{"formula": "HfO2", "sg": "Pca21", "case": "Al on Hf's site next to Sc on Hf's site, charge -1, spin 1/2, about C1 symmetry, nucleus: Hf with 7 O at 2.06 to 2.33 Å, 3.61 Å from the atom with the most spin", "xc": "HSE06", "remark": "this charge is never the stable one; the electron may be partly the host's own; the isotropic part lacks core polarization", "hafnium-177 hyperfine interaction tensor eigenvalue closest to zero [MHz]": -2.85, "hafnium-177 hyperfine interaction tensor eigenvalue with the middle absolute value [MHz]": -3.64, "largest-magnitude principal value of the ¹⁷⁷Hf hyperfine tensor [MHz]": -3.72}